formula; system; functional; remark; result
initially clean InP(110) after adsorption of 1.4 N atoms per nm²; reaction 1/2 N2(g) → N(surface), 1.47 nm² cell; RPBE//r2SCAN+rVV10; "r2SCAN+rVV10 missed its lab check on metals; a rebuilt layer, which a real surface needn't reach; this coverage is unstable against its neighbours, or a lower structure was missed"; mean reaction energy (from zero up to this coverage) 0.97 eV
initially bare monoclinic WO3(001), after replacing 1.8 O per nm² by 2 Br each; reaction O(surface) + Br2(g) → 2 Br(surface) + 1/2 O2(g), 1.08 nm² cell; rev-vdW-DF2//r2SCAN+rVV10; not checked against measurements; mean reaction energy (from zero up to this coverage) 0.92 eV
N/Ir(100) with 10.2 N atoms nm⁻² adsorbed on the originally clean surface; reaction 1/2 N2(g) → N(surface), 1.18 nm² cell; rev-vdW-DF2//r2SCAN+rVV10; "r2SCAN+rVV10 missed its lab check; a rebuilt layer, which a real surface needn't reach"; "mean reaction energy (from zero up to this coverage) 0.12 eV; mean reaction energy (from 6.8 per nm² up to this coverage) 0.75 eV"
I/Rh(111) with 1.3 I atoms nm⁻² adsorbed on the originally clean surface; reaction HI(g) → I(surface) + 1/2 H2(g), 0.75 nm² cell; r2SCAN+rVV10; "this method missed its lab check; its electronic state is in doubt; r2SCAN+rVV10's magnetism here may be an artefact"; mean reaction energy (from zero up to this coverage) -2.47 eV